| crystal | system | method | remark | onset of the O K-edge absorption (where the cross-section reaches 0.25 Mb) [eV] | centroid of the O K-edge absorption (over 528 to 548 eV) [eV] | peak energy of the O K-edge absorption (1st of 4 peaks) [eV] | peak energy of the O K-edge absorption (2nd of 4 peaks) [eV] | peak energy of the O K-edge absorption (3rd of 4 peaks) [eV] | peak energy of the O K-edge absorption (4th of 4 peaks) [eV] |
|---|---|---|---|---|---|---|---|---|---|
| amorphous InGaZnO4 quenched at 3 K/ps | O atom (neighbours Zn at 1.92 Å (which has 4 O), Zn at 1.96 Å (4 O), In at 2.27 Å (5 O), In at 2.27 Å (6 O); 2.49 Å from the defect) at an O vacancy (charge +2; the missing O was bonded to 2 In and 1 Zn; nearest metals In at 2.2 Å, Zn at 2.5 Å, Ga at 2.9 Å, In at 3.4 Å and Zn at 3.5 Å), 1 eV broadening, energy scale calibrated to ZnO's measured peak | r2SCAN with a full core hole | such values missed their lab check; a learned potential made the glass | 531.46 | 538.58 | 532.3 | 535.0 | 539.0 | 542.2 |